First-principles data

Q: What does DFT (r2SCAN) give for tetragonal BaZrO3 in I4/mcm (remark: doubtful)?
A: The hole mass (harmonic mean over directions) is 1.349 m_e.